Simulation summary

With rev-vdW-DF2, we obtain for Ta substituting for Nb in NbSnS2Se2 (space group P3m1) (1 in 4) a lattice constant a of 3.598 Å, a lattice constant c of 12.20 Å, a mean distance from the doped site to its 6 nearest neighbours of 2.566 Å and a change in volume per atom of 0.154 %.
Measurements on CaF2 (Fm-3m) find an electronic permittivity of 2.06 (fluorite, above 10^12 Hz) and a refractive index of 1.43 (fluorite, at 1000 nm). Measurements on CaF2 (Fm-3m) find a size of the birefringence of 0.0025 (evaporated film, from columnar microstructure, optic axis normal to film). With GGA-PBEsol, we obtain for α-calcium difluoride a mean electronic relative permittivity of 2.318, a long-wavelength refractive index (mean over directions) of 1.522 and a birefringence (extraordinary less ordinary index) of 0.000.
With r²SCAN, we obtain for SnMg₂SiO₆ (space group No. 146) an energy of mixing from MgSiO3 and MgSnO3 in the R-3 structure of 35.84 meV/atom.
With DFT-LDA, we obtain for ZrVNi4 (space group C2/m) (remark: doubtful: it includes the strain energy of another functional's geometry) a formation energy of -0.29 eV per atom.
With GGA-PBE, we obtain for HfTeF2 (space group P4/mmm) a volume of 23.7 Å³ per atom.
With r²SCAN+rVV10, we obtain for the (101̄0) ZnNiLa surface (space group No. 189) (18.5 Å thin film) a work function of 2.76 eV.
With HSEsol, we obtain for VTi₂WO₈ (space group No. 35) a largest spin moment on one atom of 1.500 μB.
Experimentally, HfO2 (phase not stated) has an electron affinity of 2.7 eV. With GGA-PBEsol, we obtain for the (010) polar orthorhombic hafnium dioxide surface (space group No. 29) (15.0 Å thin film) an electron affinity of 3.42 eV.
With PET-MAD-S 1.6 (machine-learned potential), we obtain for a neutral Cu vacancy (11-fold site) in AgCu4Al5 (space group C2/m) (30-atom cell, from the pure elements) a formation energy of 1.06 eV.
With GGA-PBEsol, we obtain for the (112̄0) IrRu surface (space group No. 187) (6.8 Å thin film) a surface energy of 3.66 J/m².
Calculations on the (001) surface of tetragonal WSi2 (space group I4/mmm) (3.9 Å film) with GGA-PBEsol yield a density of states within about 0.2 eV of the Fermi level of 1.150 states/eV per atom.
With PBE+U, we obtain for the neutral Zn_{V} defect in ZnV₂O₆ (zinc metavanadate) (space group No. 5) (periodic cell with 36 atoms) a net spin moment of the cell of 2.999 μB and a largest spin moment on one atom of 0.744 μB.
Calculations on I substituting for S in Ag2S (space group Cmcm) (1 in 8) with MACE-MPA-0 (machine-learned potential) yield a substitution energy of 0.41 eV.
With GGA-PBEsol, we obtain for the (110) NaCl-type lanthanum monoselenide surface (10.6 Å thin film) a work function of 2.48 eV.
Calculations on F substituting for C in HfZrC2 (space group R-3m) (1 in 14) with GGA-PBEsol yield a density of states within about 0.4 eV of the Fermi level of 0.198 states/eV per atom.
Calculations on the (010) SnGeO₄ surface (space group No. 65) (6.6 Å thin film) with PBE+D3 yield an electron affinity of 6.60 eV.
With GGA-PBE, we obtain for the (11-20) surface of Hg2Zn3S4Se (space group R3m) (4.0 Å film) an ionization potential of 5.88 eV.
Calculations on Na₃KSe₂ (space group No. 115) with SevenNet-l3i5+D3(BJ) (machine-learned potential) yield a shear modulus (Hill average) of 9.90 GPa, a Young's modulus (Hill average) of 26.20 GPa and an energy of mixing from K2Se and Na2Se in the Fm-3m structure of 36.69 meV/atom.
With r²SCAN+D3(BJ), we obtain for an ultrathin sheet of Al₂TeSe (space group No. 160) (4 layers thick) a theoretical smallest direct gap of 1.939 eV.
Calculations on the (110) surface of TiMoSi4 (space group F222) (8.2 Å film) with GGA-PBE yield a work function of 4.25 eV.
With AM05, we obtain for the (112̄0) Cu₂InSb surface (space group No. 187) (6.3 Å thin film) a density of states within about 0.2 eV of the Fermi level of 0.575 states/eV per atom.
With PBE+D3(BJ), we obtain for the (100) surface of Si3C2Ge (space group C2) (15.2 Å film) an electron affinity of 4.61 eV.
Calculations on Sc₂YN₃ (space group No. 15) with GGA-PBEsol yield a formation energy of -1.97 eV per atom.
With GGA-PBEsol, we obtain for the Ni_{Pt} defect (next to 11 Pt and 1 Ti) in Pt₈Ti (space group No. 139) (dopant: Ni, 4.17%) a density of states within about 0.4 eV of the Fermi level of 0.858 states/eV per atom.